With PBE, we obtain for O6SbSr2Y [Fm-3m] an electron effective mass of 0.37 electron masses.